Simulation summary

ωB97M(2)//PBE0-D3(BJ) predicts that the gas-phase reaction W(iBu)Cl5 → WCl5 + iBu (remark: spin-orbit coupling is treated only roughly) has a bond dissociation enthalpy (BDE) at 298 K of 114.6 kJ mol⁻¹.
LAK on r²SCAN geometries predicts that ZnO:Sb (P6₃mc) with [Sb] = 5.9×10²⁰ cm⁻³ (1.39% of Zn sites) (without spin-orbit coupling, r2SCAN cell size and shape kept as before doping, periodically spaced neutral dopants, local point group 3m) (remark: the same calculation in HSE06 missed its lab check; another form is close in energy, and other methods may prefer it) has a Fermi energy EF above the valence-band maximum (VBM) of 2.393 eV, an optical band gap widening of 1.019 eV, an optical m* for n-type carriers of 0.431 m_0 and a bare free-carrier plasmon energy of 1.37 eV.
HISS predicts that O interstitial in amorphous In-Ga-O (In:Ga = 1:2) (at a site where it rests at charge 0 as a peroxide ion, with O bonded to Ga at 2.00 Å, In at 2.27 Å, and O bonded to Ga at 1.91 Å, Ga at 2.02 Å, Fermi level at the conduction band minimum, against ½O2) (remark: a learned potential made the glass; not checked against measurements, and a related check on crystals missed; a single hole may be bound too weakly; one site in one model) has an energy of formation for charge state -1 of -0.28 eV.
ωB97M-V//r²SCAN+rVV10 gives the reaction O-H* + Si(nPr)Cl3 → O-SiCl3* + C3H8 (first ligand exchange) on α-cristobalite SiO₂(101) with 4.9 single Si-OH groups per nm² (surface supercell of 1.63 nm²) (remark: not checked against measurements) a precursor-state adsorption energy before reaction (negative = bound) of -0.63 eV, a net reaction energy including product desorption, from separated reactants to separated products of -1.26 eV, an overall reaction energy at the best site found, separated reactants to separated products of -1.34 eV, a ΔE_rxn from the separated reactants to the adsorbed products, prior to desorption of -1.60 eV and an E_des of the gaseous product of 0.34 eV.
transition-state theory on r²SCAN+rVV10 predicts that the reaction Mo(CO)6 → Mo(CO)5* + CO* at a full inhibitor layer of butylphosphonic acid (bound by BuPO3H2 → PC4H10O3* + ½ H2; 5.9 per nm²), less one molecule per cell, on bare (110) face of molybdenum (1.54 nm² supercell, gas pressure 10 Pa) (remark: not checked against measurements; from a constrained structure, not a true saddle; the reference layer relaxed to a lower form; with estimated vibrations) has a log10 of the prefactor of the reaction from the adsorbed state in s⁻¹ at 250 °C of 9.0 and a base-10 logarithm of the unimolecular rate constant from the adsorbed state in s⁻¹ at 250 °C of -57.3.
RPBE gives the extrinsic stacking fault on (1 1 1) with displacement vector 1/6[1 1 -2] on each of two planes in fcc Cu (remark: not checked against measurements) a stacking fault energy of 0.042 J/m².
HSE06 predicts that the H_i defect in a W(001)–orthorhombic Hf₀.₅Zr₀.₅O₂–W(001) heterostructure (separation of 1.4 Å from the electrode's top atomic plane facing interface 1, areal concentration 7.5×10¹³ cm⁻²) (remark: one site in one model; not checked against measurements) has a defect formation energy for electrons exchanged with the electrode Fermi level, with respect to H₂ molecules of -0.76 eV.
r²SCAN+rVV10 on rev-vdW-DF2 geometries predicts that an ordered monolayer of the thiol C12H26S (R-SH → RS* + H*, R = dodecyl, H* on a surface anion) on pristine m-HfO₂(1̄11) (coverage 4.58 molecules nm⁻², 2 per surface cell) (remark: not checked against measurements; protons moved, so the layer isn't quite the equation's product) has a reaction energy per molecule relative to the uncoated surface and gas-phase molecules (negative = favorable) of -2.25 eV.
ωB97M-V//r²SCAN+rVV10 gives SiH2 adsorbed on Si(100)-(2×1), with one Cl on each dimer atom (coverage 0.85 per nm², intact) (remark: not checked against measurements; at best metastable, as a reacted form is lower in r2SCAN+rVV10) an Ead (negative values indicate attraction to the surface) of -0.87 eV.
DD-PBE0 on HSE06 geometries gives a germanium–nitrogen defect pair (Ge_In–N_O) in bixbyite indium oxide in Ia3̄, no. 206 (charge +3, spin 1/2, on the In site with 6 O at a mean 2.19 Å, about C1 symmetry, nucleus: N with 1 O at 1.35 Å and 1 Ge at 1.87 Å, part of the defect and with the most spin) a ¹⁴N isotropic hyperfine coupling constant of 29.5 MHz, a nitrogen-14 anisotropic hyperfine parameter (A∥ − a)/2 of 36.1 MHz and a Voronoi spin population of the atom of 0.701 electrons.
PBEsol ΔSCF on r²SCAN+rVV10 geometries gives a C atom (in C14H17Ru; bonded to H, 2 C and Ru; one of 7 alike) of the adsorbed product of the step Ru(EtCp)2 → C14H17Ru* + H* (Ru(EtCp)2 dissociates at a C-H bond of an ethyl's CH3) on bare Ir(111) (coverage 0.98 per nm²) (remark: not checked against measurements; the product may have lower forms; a charge-transfer final state, so the main line may lie higher) a carbon 1s core-electron binding energy plus the adsorbate-free surface's work function, relative to C bonded to H, 2 C and Ru in gas-phase bis(ethylcyclopentadienyl)ruthenium(II) (1.43, 1.43 and 2.18 Å from its heavy neighbours) of 0.51 eV.
HISS gives interstitial H near the interfaces of the Si(110)/SiO₂/HfO₂ stack (2.3 Å into the amorphous HfO2 from interface 3, the second interface of SiO2 with HfO2, bonded to 1 O at charge +1, bonded to 3 Hf at charge -1, Fermi level at the VBM of Si, against H2 molecules) (remark: one site in one model; its depth differs with its charge; not checked against measurements) a formation energy for a defect charge of +1 of -0.93 eV.